interfacial In in the Rh(111)/Ti-TiN(111) coincidence interface (Ti-terminated TiN), solute coverage 1 atom per 1.00 nm², 16:13 coincidence cell, 13.9° rotation, TiN strained -0.4% and -0.4% / r²SCAN (remark: not checked against measurements; an idealized interface, with no sites tried inside the TiN; the conductor would break within itself first) / solute segregation energy to the free Rh fracture surface relative to a substitutional site in bulk Rh (negative if bound): -1.44 eV